According to DD-RSH-CAM, Sn on C's site in 4H-SiC in P63mc (on the 2b site with 4 Si neighbours at a mean 1.88 Å) has a shortest Sn–Si bond length, q = +3 of 2.32 angstrom, a Sn dopant offset from the lattice site at q = +3 of 0.08 angstrom, a shortest Sn–Si bond length, q = +2 of 2.31 angstrom, a Sn dopant offset from the lattice site at q = +2 of 0.07 angstrom, a shortest Sn–Si bond length, q = +1 of 2.31 angstrom and a Sn dopant offset from the lattice site at q = +1 of 0.04 angstrom.